Computed values

Formula, Case, Functional, Remark, Result
"hydroxylated monoclinic HfO2(001), with 7.6 bridging OH per nm²", "etch step *Hf + *OH + HF(g) + H2O(g) → *Hf-F + H2O(g) + H2O(g) (HF turning OH into H2O, with H2O as the proton's relay), 1.06 nm² cell", HSE06-D3(BJ)//r2SCAN+rVV10, not checked against measurements; other bonds change too, "ΔE (separated reactants → separated products, best site) -0.40 eV"
pristine iridium (111) substrate, "I atom (bonded to 3 Ir of the surface; one of 2 alike) of reacted SiH2I2 (split into SiH (on Ir), H (on Ir) and 2 × I (on Ir)), θ = 0.98 nm⁻²", r2SCAN+rVV10, other products may be lower, smallest r(I–Ir) to a substrate atom 2.69 angstrom; largest I(adsorbate)–Ir(surface) bond distance 2.76 angstrom; height h above the top non-H atom of the adsorbate-free slab 2.2 angstrom
atomic H on the W(110) surface, "the most weakly bound atom of an adsorbed layer of 15.8 H atoms/nm² (9 per cell), with the others left on the surface, most stable site", rev-vdW-DF2, -, H height above the topmost atoms of the clean surface 1.02 angstrom; H–W NN distance 1.89 angstrom; distance d(H–H) to the nearest H 2.00 angstrom; minimum separation between this H and the remaining H adatoms 2.00 angstrom; Bader charge on H -0.39 e
near-interface Si dangling bond with three O back-bonds at SiO2/Si-strained Si0.75Ge0.25(110), "4.3 Å into the amorphous SiO2 from interface 2, total charge 0, reaction: Si• + H2O → Si-OH + H", r2SCAN+rVV10, one path at one site in one model; an end point may not be fully relaxed; not checked against measurements, "E_IS relative to neutral DB + H2O(g) -0.33 eV; TS energy referenced to the separated reactants, neutral dangling bond and gas-phase H2O -0.20 eV; FS energy referenced to the separated reactants, neutral dangling bond and gas-phase H2O -0.95 eV"